hexagonal CoCaOTe [P63mc, no. 186] by HSE06 => theoretical Eg (direct) 2.01 eV